{"formula": "O3SbY", "sg": "R-3, No. 148", "xc": "HSE06 hybrid DFT", "net moment [μB per atom]": 0.00}